## Ga5As4Sb (space group #8), neutral gallium-on-arsenic antisite defect (site 2 of 4), 30-atom supercell, referenced to the pure elements
PBE results
remark: doubtful
defect formation energy: 1.66 eV

## Ge9Si (space group #160), neutral copper at an interstitial site, in the silicon-rich limit, using a cell of 40 atoms
r2SCAN results
remark: doubtful: it includes the strain energy of another functional's geometry
defect formation energy: 1.83 eV